With rev-vdW-DF2//r2SCAN+rVV10, we obtain for the etch step (*Si)SiCl3 + *Ge-Cl → *Si-*Ge + SiCl4(g), where the two that stay were already bonded before the step (SiCl4 leaving, with a neighbour's Cl; once the site has reacted with 2 HCl) on Si0.5Ge0.5(100)-(2×1), with one Cl on each dimer atom (at the Si that starts bonded to Cl at 2.04, Cl at 2.04, Cl at 2.04 and Si at 2.38 Å, whose 2.38 Å bond breaks, 1.22 nm² cell) (remark: r2SCAN+rVV10 missed its lab check on barriers; includes the strain of a crowded layer; may include the relief of strain in an etched pit; one random arrangement of the alloy) a reverse activation barrier with respect to the adsorbed final state of 0.72 eV.

With RPBE//r2SCAN+rVV10, we obtain for the reaction N-SiH3* + N2H4 → N-SiH2(NHNH2)* + H2 (co-reactant's ligand exchange; following N-H* + SiH3(NiPr2) → N-SiH3* + HNiPr2; the grafted Si is bonded to one NH of the surface) on β-Si₃N₄(0001) functionalized with 6.0 NH₂ and 6.0 NH per square nanometer (cell area 1.50 nm²) (remark: r2SCAN+rVV10 missed its lab check on barriers; a higher saddle may lie on the way; the saddle covers only a later part of the step; the saddle covers only part of the step) a reverse activation barrier E_a,r with respect to the adsorbed products of 1.47 eV.

Calculations on a Ge•(Si₂Ge) dangling bond near the relaxed Si₀.₇₅Ge₀.₂₅(001)/SiO₂ boundary (1.4 Å into the Si0.75Ge0.25 from interface 1, total charge 0, reaction: Ge• + H2O → Ge-OH + H) with r2SCAN (remark: one path at one site in one model; the released atom ends up bonded, not free; more than one step, with one saddle converged; the products have a lower arrangement; not checked against measurements) yield a reverse barrier of 0.84 eV.

Calculations on the reaction PH3(g) + Cl* → PH2* + HCl(g) (exchange with a surface group; the two bonds swap partners) at a surface Si atom on Si(001)-(2×1)-Cl surface (2.36 nm² supercell) with ωB97M-V//r2SCAN+rVV10 (remark: not checked against measurements) yield a ΔE‡_rev, largest rise from a minimum to a saddle of 0.27 eV.

Calculations on a Si dangling bond back-bonded to three O atoms near the SiO₂/Si(110) interface (4.3 Å into the amorphous SiO2 from interface 2, total charge 0, reaction: Si• + NH3 → Si-NH2 + H) with r2SCAN+rVV10 (remark: one path at one site in one model; the bonds that change differ from those named; not checked against measurements) yield a reverse barrier of 0.25 eV.

Calculations on the reaction Mg(C5H5)2(g) → MgC5H5* + C5H5* (dissociative adsorption; MgC5H5 goes to the Ga atom and C5H5 to the N atom) at two top atoms that face each other across a trough (bare Ga and bare N) on GaN(112̄0) surface without adsorbates (1.14 nm² supercell) with HSE06-D3(BJ)//r2SCAN+rVV10 (remark: r2SCAN+rVV10 missed its lab check on barriers; a higher saddle may lie on the way; a lower path may exist; crowded by its periodic images; one fragment hasn't reached its own site; the saddle covers only a later part of the step; the saddle covers only part of the step) yield a reverse barrier of 1.79 eV.

With ωB97M-V//r2SCAN+rVV10 with a CCSD(T) cluster correction, we obtain for the etch step (*O)2SiF2 + HF(g) + NH3(g) → (*O)SiF3 + *OH + NH3(g) (HF breaking the Si-O back bond, with NH3 as the proton's relay) on amorphous SiO₂ with an OH coverage of 4.1 nm⁻² (Si site with initial d(Si–F) = 1.58, 1.58 Å and d(Si–O) = 1.59, 1.61 Å, 1.45 nm² supercell) (remark: r2SCAN+rVV10 missed its lab check on barriers; a barrierless path may exist; a higher saddle may lie on the way; one patch of a glass that a learned potential made; one site of one small amorphous model; the product is barely a minimum; the reference surface relaxed to a lower form; the saddle covers only a later part of the step; the saddle covers only part of the step; the surface is metastable, as it has a lower form) a reverse barrier height referenced to the adsorbed products of 0.09 eV.

Calculations on the reaction GeCl3* + H* → GeCl2* + HCl(g) (elimination from an adsorbed fragment; the group's Cl leaves with the other site's H) at neighbouring atoms of two dimers in one row (Ge-GeCl3 and Ge-H) on otherwise H-terminated Ge(001)-(2×1) (2.56 nm² supercell) with HSE06-D3(BJ)//r2SCAN+rVV10 (remark: not checked against measurements; the path's product lies well above the lowest) yield an E_b,rev referenced to the adsorbed products of 0.14 eV.

Calculations on the etch step *MoF5 + *F → MoF6(g) (the Mo is an adatom, and takes F from the terrace) on Mo(110) with its terrace covered by 8.0 F per nm² (1.12 nm² supercell) with r2SCAN+rVV10 (remark: not checked against measurements; a higher saddle may lie on the way; a lower path may exist; the product is barely a minimum; the saddle may be that of another motion) yield a reverse barrier height referenced to the adsorbed products of 0.01 eV.

With RPBE//r2SCAN+rVV10, we obtain for the etch step *Al + *NH + HF(g) + HF(g) → *Al-F + *NH-H + HF(g) (HF splitting its H-F bond over Al and NH, with a second HF as the proton's relay) on (101̄0) surface of AlN with one OH bonded to each outermost aluminum atom and one H to each outermost nitrogen atom (cell area 0.93 nm²) (remark: not checked against measurements; a higher saddle may lie on the way; other bonds change too; the saddle covers only a later part of the step; the saddle covers only part of the step; the surface is metastable, as it has a lower form) a reverse activation barrier with respect to the adsorbed final state of 0.02 eV.